Compound & Case & Theory & Remark & Energy referenced to the AbBcA BaCcB stacking order [meV per unit cell] & Interlayer spacing d (between the facing atomic planes) [Å] & Electrostatic potential difference (vacuum above minus vacuum below) [mV] \\
\hline
a bilayer of α-In2Se3-type Al2Se3 (fourfold side up) on α-In2Se3-type Al2Se3 (fourfold side down) with its upper layer shifted 5/12 of the cell's long diagonal from AbBcA AcBbA stacking & sites lettered from the bottom, anions in capitals, AbBcA BaCcB is at 1/3 & r2SCAN+rVV10 & not checked against measurements & 7.90 & 3.419 & 11.0 \\